Calculated properties

formula	case	functional	remark	result
H/Si(110) (H-capped everywhere but the reacting site)	band of the bend of SiH bonded to Ge (mixed with the bend of SiH bonded to three Si; one mode per cell) at the reacting site after the step SiH3* → SiH* + H2(g) (at two bonded surface atoms (Ge-SiH3 and Ge-H)), slab model with a cell area of 1.3 nm²	r2SCAN+rVV10	the product may have lower forms	harmonic wavenumber 616 cm-1; harmonic wavenumber with D in place of H 446 cm-1
amorphous SiO2 with 4.1 OH per nm²	band of the bend of OH bonded to Si (mixed with the Si-O stretch of OH bonded to Si; motion of the slab's own bonds; the highest in wavenumber of 4 such; one mode per cell) at the reacting site after the step O-H* + O-MoCl4* → (O)2MoCl3* + HCl (earlier: MoCl5 binds at O-H and loses Cl as HCl), 1.5 nm² cell	r2SCAN+rVV10	such values missed their lab check in r2SCAN+rVV10; one small patch, and a learned potential made the glass; the product may have lower forms	harmonic wavenumber 1065 cm-1